- Si2N2O (Cmc21), N on O's site next to N on O's site, charge +1, spin 1/2, about Cs symmetry: HSE06 summed spin population Σρ(N) 0.96 electrons, summed spin population Σρ(O) 0.01 electrons, summed spin population Σρ(Si) 0.03 electrons
- ZrSiO4 (I41/amd), N on O's site next to Y on Zr's site, charge 0, spin 1, about Cs symmetry: DD-PBE0 on HSE06 geometries summed spin population Σρ(N) 1.70 electrons, summed spin population Σρ(O) 0.30 electrons, summed spin population Σρ(Si) 0.00 electrons, summed spin population Σρ(Y) 0.01 electrons, summed spin population Σρ(Zr) -0.02 electrons
- beta-silicon nitride (P6_3/m), Re_Si center, charge +2, spin 1/2, about Cs symmetry: PBEsol on HSE06 geometries summed spin population Σρ(N) 0.33 electrons, summed spin population Σρ(Re) 0.59 electrons, summed spin population Σρ(Si) 0.08 electrons
- monoclinic ZrO2 (P21/c), N on O's site next to N on O's site, charge -1, spin 1/2, on the O site with 4 Zr at a mean 2.21 Å and the O site with 4 Zr at a mean 2.21 Å, about Ci symmetry: HSE06 (remark: this charge is never the stable one) summed spin population Σρ(N) 0.86 electrons, summed spin population Σρ(O) 0.10 electrons, summed spin population Σρ(Zr) 0.04 electrons